Simulation summary

Compound; Symmetry; System; Theory; Calculated bandgap [eV]
Cs2KInBr4; P2/m; at 3 GPa; DFT (LDA); 2.60